Calculated properties

With r2SCAN, we obtain for ScNi$_4$Zn (F$\bar{4}$3m, no. 216) an ε$_1$ at 633 nm of -15 and an imaginary part of the dielectric constant at a wavelength of 633 nm of 16.
With r2SCAN, we obtain for CaCuZnAl (R3m, no. 160) an ε$_1$ at 633 nm of -7.7 and an imaginary part of the dielectric constant at a wavelength of 633 nm of 8.8.
Calculations on ScPdGa$_5$ (P4/mmm, no. 123) with r2SCAN yield an ε$_1$ at 633 nm of -1.8 and an imaginary part of the dielectric constant at a wavelength of 633 nm of 30.
Calculations on PdAuAl (P-62m) with r2SCAN yield an ε$_1$ at 633 nm of -6.7 and an imaginary part of the dielectric constant at a wavelength of 633 nm of 28.
Calculations on Pr$_2$Rh$_3$Ge (R$\bar{3}$m, no. 166) with r2SCAN yield an ε$_1$ at 633 nm of -2.1 and an imaginary part of the dielectric constant at a wavelength of 633 nm of 25.
Calculations on TaFeRhPt (Pmmm, no. 47) with r2SCAN yield an ε$_1$ at 633 nm of 21 and an imaginary part of the dielectric constant at a wavelength of 633 nm of 40.
With r2SCAN, we obtain for Mn6C2N (P-31m) an ε$_1$ at 633 nm of 1.3 and an imaginary part of the dielectric constant at a wavelength of 633 nm of 22.
Calculations on L12 Ti$_3$Al (Pm$\bar{3}$m, no. 221) with r2SCAN yield an ε$_1$ at 633 nm of -0.15 and an imaginary part of the dielectric constant at a wavelength of 633 nm of 24.